Mn2Pb (space group P6_3/mmc, #194) by LDA → total magnetic moment per atom 1.93 μ_B/atom
ZnGa2SnN4 (space group Pmm2, #25) by mBJ → me* 0.17 m₀